| Formula | Symmetry | Functional | Result | measured |
|---|---|---|---|---|
| BaPtAu₂ | Cmcm | PBE | mean atomic volume 25.5 Å^3/atom | - |
| lithium thiogallate | I4̄2d | r2SCAN | mass per unit volume 2.93 g/cm³; energy relative to competing phases -103 meV per atom; crystal binding energy relative to isolated atoms 3.77 eV/atom | LiGaS2 (Pna21): density 2.94 g/cm³ (calculated X-ray density) |
| Li3BiBr6 | P31m | HSE06 | calculated energy gap 4.23 eV | - |
| RhSeI | P63mc | PBE | enthalpy of formation -0.30 eV/atom | - |
| Ba₂SeS | R3̄m | a calculation of effective masses (r2SCAN on HSE06's structure, without spin-orbit coupling) | lowest hole effective mass in any crystal direction 0.97 m_e; largest principal effective mass of holes 1.00 m_e; vertical energy spacing from the valence band edge to the next band below 0.00 eV; minimum vertical separation between the two lowest conduction bands near the CBM (r2SCAN) 2.77 eV; minimum splitting between the top two valence bands near the VBM 0.00 eV; magnitude of the exchange splitting of the conduction band edge 0.00 eV | - |
| WReTe2 | Pm | r2SCAN+rVV10 | enthalpy of formation -0.04 eV/atom | - |
| Li₂PtSi₃ | P6₃/mmc | r2SCAN | enthalpy of formation -0.53 eV/atom | - |
| Nb₂SnB | P6₃/mmc | PET-OMAD | temperature derivative of pressure at constant volume and 300 K from a machine-learned interatomic potential 2.98 MPa/K | - |